At the r2SCAN and r2SCAN+rVV10 level, cubic yttrium silver selenide (Y5AgSe8) (F-43m, #216) (remark: signs depend on the cell's orientation) shows a r41 (ionic) of 0.84 pm/V.
At the r2SCAN and r2SCAN+rVV10 level, wurtzite CdTe (remark: signs depend on the cell's orientation) shows a r33 (ionic) of -0.87 pm/V, a r13 (ionic) of 0.61 pm/V and a r51 (ionic) of 0.46 pm/V.
At the DFT-r2SCAN level, RbCO2N5 (Cc) (remark: signs depend on the cell's orientation) shows a r11 (ionic) of -1.50 pm/V, a r23 (ionic) of 1.51 pm/V, a r31 (ionic) of 1.33 pm/V, a r42 (ionic) of 0.70 pm/V, a r21 (ionic) of 0.62 pm/V and a r51 (ionic) of -0.87 pm/V.
According to DFT-r2SCAN, Zn3SeS2 (Cc) (remark: signs depend on the cell's orientation) has a r33 (ionic) of 0.46 pm/V, a r11 (ionic) of -0.32 pm/V, a r62 (ionic) of 0.31 pm/V, a r21 (ionic) of 0.31 pm/V, a r42 (ionic) of -0.23 pm/V and a r51 (ionic) of -0.23 pm/V.
At the DFT-r2SCAN level, hexagonal lithium chloride (LiCl) (P63mc, #186) (remark: signs depend on the cell's orientation) shows a r33 (ionic) of 1.32 pm/V, a r13 (ionic) of -0.50 pm/V and a r51 (ionic) of -0.41 pm/V.
At the DFT-r2SCAN level, cubic Ba3O5Si (P-43m, #215) (remark: signs depend on the cell's orientation) shows a r41 (ionic) of -2.55 pm/V.
At the r2SCAN and r2SCAN+rVV10 level, triclinic STe (P1, #1) (remark: signs depend on the cell's orientation) shows a r11 (ionic) of -10.2 pm/V, a r22 (ionic) of 7.00 pm/V, a r21 (ionic) of 1.47 pm/V, a r62 (ionic) of 1.98 pm/V, a r53 (ionic) of -2.40 pm/V and a r61 (ionic) of 2.84 pm/V.
At the DFT-r2SCAN level, tetragonal Ag2BaGeS4 (I-42m, #121) (remark: signs depend on the cell's orientation) shows a r41 (ionic) of 1.68 pm/V and a r63 (ionic) of 1.37 pm/V.
According to r2SCAN and r2SCAN+rVV10, tetragonal yttrium silver telluride (YAgTe2) (P-421m, #113) (remark: signs depend on the cell's orientation) has a r41 (ionic) of 0.86 pm/V and a r63 (ionic) of 0.05 pm/V.
At the DFT-r2SCAN level, rhombohedral AsO3Sc (R3m, #160) (remark: signs depend on the cell's orientation) shows a r33 (ionic) of -3.96 pm/V, a r22 (ionic) of -3.52 pm/V, a r13 (ionic) of 0.54 pm/V and a r51 (ionic) of 0.43 pm/V.
According to DFT-r2SCAN, triclinic As6Ba2O11 (P1, #1) (remark: signs depend on the cell's orientation) has a r23 (ionic) of -3.19 pm/V, a r22 (ionic) of -2.64 pm/V, a r42 (ionic) of -2.05 pm/V, a r12 (ionic) of -2.32 pm/V, a r32 (ionic) of -2.07 pm/V and a r43 (ionic) of -2.04 pm/V.
At the DFT-r2SCAN level, monoclinic N6Zn (C2, #5) (remark: signs depend on the cell's orientation) shows a r22 (ionic) of -1.33 pm/V, a r43 (ionic) of -1.10 pm/V, a r52 (ionic) of -0.97 pm/V, a r12 (ionic) of -0.03 pm/V, a r63 (ionic) of -0.67 pm/V and a r41 (ionic) of -0.60 pm/V.
At the r2SCAN and r2SCAN+rVV10 level, tetragonal GeHg2Se4 (I-4, #82) (remark: signs depend on the cell's orientation) shows a r63 (ionic) of -5.80 pm/V, a r41 (ionic) of -1.44 pm/V, a r51 (ionic) of 0.15 pm/V and a r13 (ionic) of -0.75 pm/V.
At the DFT-r2SCAN level, BaMg3TiN4 (Cm) (remark: signs depend on the cell's orientation) shows a r42 (ionic) of -2.49 pm/V, a r23 (ionic) of -2.26 pm/V, a r31 (ionic) of -2.09 pm/V, a r53 (ionic) of -1.16 pm/V, a r33 (ionic) of -0.80 pm/V and a r62 (ionic) of 1.07 pm/V.
At the r2SCAN and r2SCAN+rVV10 level, cubic ordered Cd0.25Zn0.75Te (P-43m, #215) (remark: signs depend on the cell's orientation) shows a r41 (ionic) of -0.30 pm/V.
At the DFT-r2SCAN level, monoclinic ordered In0.25Ga0.75N (Cm, #8) (remark: signs depend on the cell's orientation) shows a r23 (ionic) of -0.18 pm/V, a r51 (ionic) of 0.76 pm/V, a r13 (ionic) of 0.76 pm/V, a r21 (ionic) of -0.80 pm/V, a r42 (ionic) of -0.02 pm/V and a r33 (ionic) of -0.62 pm/V.